Calculated properties

[r2SCAN] amorphous In-Ga-O with In:Ga = 3:1, O atom (bonded to 2 In and 2 Ga; 3.66 Å from the defect) at interstitial H (charge +1; as a hydroxyl; nearest metals Ga at 2.5 Å, In at 2.6 Å, In at 2.9 Å, In at 3.0 Å and In at 3.1 Å) (remark: not checked against measurements; a learned potential made the glass; without the cell's charged background, about 0.2 eV higher per unit of positive charge; with the core hole its sign may differ): O 1s binding energy shift in the initial-state approximation, relative to the O mean in the pristine film = 1.04 eV, initial-state contribution to the O 1s binding energy shift, referenced to the same atom with no defect present = 0.11 eV
[r2SCAN] reduced-density amorphous InGaZnO4 (ρ = 4.75 g cm⁻³), O vacancy (charge +2) (remark: not checked against measurements; a learned potential made the glass; without the cell's charged background, about 0.2 eV higher per unit of positive charge; with the core hole its sign may differ; some sites aren't minima in HSE06; some sites include a lasting rearrangement of the glass): initial-state O 1s binding energy shift (averaged over O atoms within 4 Å of the defect, relative to the same atoms in the defect-free structure, mean of 36 sites) = 0.26 eV, initial-state O 1s core-electron binding energy shift (ΔCEBE) from the same atoms in the defect-free host, averaged over O within 4 Å of the defect, minimum of 36 sites sampled = -0.10 eV, maximum over 36 defect sites of the mean initial-state O 1s core-level binding-energy shift of O atoms within 4 Å of the defect, relative to the same atoms without the defect = 0.68 eV
[PBEsol ΔSCF on r2SCAN+rVV10 geometries] α-cristobalite SiO2(101) with 4.9 Si-H groups per nm², O atom (in HO2; bonded to H and O) of reacted O2 (turned into HO2 (with H from the slab, on Si)), at a coverage of 0.61/nm² (remark: its lab check passed, but had no case like this; other products may be lower; less sure, as electrons probably drifted into a level that the hole pulls down): O 1s core-level binding energy (CLBE, from the surface's pre-adsorption vacuum level, aligned to one measured peak) = 539.71 eV, O 1s chemical shift referenced to the substrate's own O 1s line = 2.01 eV
[HISS] an O vacancy with added 2 H near the interface of amorphous HfO2 on amorphous SiO2, 2.7 Å into the amorphous HfO2 from interface 1 (remark: one site in one model; includes a wider rearrangement of the stack; a lower structure may be missing; not checked against measurements): energy change on passivation, atoms exchanged with H2 molecules, Fermi level at midgap of amorphous HfO2 (negative if exothermic) = -0.39 eV
[TASK on r2SCAN geometries] MgZnO2 (Pmc21) with Ce on 6.25% of the Zn sites (1.3×10²¹ cm⁻³), ordered alloy, periodic array of neutral dopants, at the undoped r2SCAN lattice, no spin-orbit coupling (remark: not checked against measurements): E_F − E_C (rigid-band approximation, undoped host at the same electron concentration) = 1.021 eV, rigid-band density of states at the Fermi level of the undoped host at the same electron concentration = 2.3e+21 per eV per cm³
[LAK on r2SCAN geometries] amorphous phase of In-Ga-Zn-O with 2:1:2 cation stoichiometry, O atom (bonded to 2 In and 1 Zn; 2.68 Å from the defect) at interstitial H (charge -1; as a hydroxyl; nearest metals Ga at 2.3 Å, Zn at 2.4 Å, In at 2.9 Å, Zn at 3.1 Å and In at 3.3 Å) (remark: such values missed their lab check; a learned potential made the glass; the structure isn't a minimum in HSE06; metals trap two of the electrons, and in HSE06 such forms are almost never as stable as charge +1; includes a lasting rearrangement of the glass): NQCC C_Q for ¹⁷O = 3.43 MHz
[DD-PBE0] H at an interstitial site of a-InGaSnZnO (In:Ga:Sn:Zn = 2:1:1:2), 145-atom cell, configuration 4, Fermi energy at the conduction band edge, ½H2 reference (remark: a learned potential made the glass; not checked against measurements): ΔE_f of the most stable configuration among the sites, q = +1 = -0.99 eV, most-stable-site formation energy (charge -1, only hydridic H counted at -1) = 0.59 eV, formation energy of a hydroxyl with two nearby trapped electrons at the most stable site in charge state -1 = -0.04 eV
[LAK on r2SCAN geometries] amorphous In-Ga-Zn oxide (In:Ga:Zn = 1:4:1), O atom (bonded to 1 In, 2 Ga and 1 Zn; 3.38 Å from the defect) at interstitial H (charge +1; as a hydroxyl; nearest metals Zn at 2.4 Å, Ga at 2.5 Å, Ga at 2.5 Å, In at 2.7 Å and In at 2.8 Å) (remark: such values missed their lab check; a learned potential made the glass): NQCC C_Q for ¹⁷O = 3.13 MHz
[DD-PBE0 on HSE06 geometries] monoclinic ZrO2 (P21/c), La on Zr's site next to Y on Zr's site, charge -1, spin 1/2, about C1 symmetry (remark: this charge is never the stable one): sum of La atomic spin populations = 0.03 electrons, sum of O atomic spin populations = 0.99 electrons, sum of Y atomic spin populations = -0.01 electrons, sum of Zr atomic spin populations = -0.02 electrons
[r2SCAN] V_O + 2 N (replacing 2 O beside the vacancy) near the a-InGaZnO4/a-SiO2 interface (model no. 2), a-InGaZnO4 side of interface 2, d = 0.5 Å (remark: one site in one model; the glass itself may hold the carrier; involves a charge at which two N have bonded as N2 or its anion; a nearby site is lower; a lower state of another sort isn't counted; the defect moves or rebonds away from this site; includes a wider rearrangement of the stack; an unsure charge correction; the same calculation in HSE06 missed its lab check): trap energy E_T − E_V for the +3/0 transition, with respect to the a-InGaZnO4 valence band = 0.82 eV
[r2SCAN] amorphous In-Zn-O with In:Zn = 1:5, O atom (bonded to 2 In and 2 Zn; 2.97 Å from the defect) at an O vacancy holding one H (charge -1; as H on metal; the missing O was bonded to 2 In and 2 Zn; nearest metals Zn at 1.8 Å, In at 2.3 Å, In at 2.4 Å, Zn at 2.7 Å and Zn at 3.6 Å) (remark: such values missed their lab check; a learned potential made the glass; it may ionize in a larger cell; metals trap two of the electrons, and in HSE06 such forms are almost never as stable as charge +1): NQCC C_Q for ¹⁷O = 2.16 MHz, quadrupole asymmetry parameter η = 0.24
[rev-vdW-DF2] Al(iPr-amd)(CH3) adsorbed on Al/Cu-terminated θ-CuAl2(101), iPr-amd: N,N'-diisopropylacetamidinate (remark: this method missed its lab check): energy of formation from Al(s), CH4(g), NH3(g) and H2(g) = 4.93 eV
[r2SCAN on r2SCAN+rVV10 geometries] unsupported (100) thin film of I41/amd anatase TiO2 with a thickness of 8 metal-atom layers, 2×1 in-plane cell, uptake of 4 NH3 per face per 72 Å² (remark: not checked against measurements; sensitive to the arrangement of H): magnitude of the vacuum potential step across the slab = 0.00 eV
[RPBE//rev-vdW-DF2] reaction Ti(N(CH3)2)(NH3)(Cp)* → Ti(N(CH3)2)(Cp)* + NH3* on N/Ti-terminated TiN(100) (remark: the top lies below the separated reactants or products): activation energy (E_a) relative to the adsorbed reactant state = -0.02 eV
[r2SCAN+rVV10] N/Al(100) with 12.6 N atoms nm⁻² adsorbed on the originally clean surface, A = 1.27 nm² per surface cell (remark: a rebuilt layer, which a real surface needn't reach; this method missed its lab check on level shifts): E_vac − E_F = 3.60 eV, Δφ vs. the unmodified surface = -0.82 eV
[ωB97M-V//ωB97X-D3(BJ)] the gas-phase ion-pair formation e⁻ + SiF3(hmds) → SiF3⁻ + hmds⁺ (rearranged) + e⁻, hmds: bis(trimethylsilyl)amido (remark: not checked against measurements): 0 K thermochemical limit for the reaction = 8.47 eV